compound; system; method; theoretical band gap [eV]
natrite (Na2CO3); +1.5% biaxial strain in the (001) plane; r²SCAN; 4.8